Calculated properties

With HISS, we obtain for (N_O + H) near the a-SiO2/a-InGaZnO4 interface (model 2) (1.5 Å into the amorphous InGaZnO4 from interface 1) (remark: one site in one model; the passivant doesn't stay bonded at the defect; a nearby site is lower; a lower state of another sort isn't counted; includes a wider rearrangement of the stack; an unsure charge correction; its depth differs with its charge; the same calculation in HSE06 missed its lab check) a thermodynamic transition level ε(+4/0) relative to the valence band maximum of amorphous InGaZnO4 of 2.00 eV.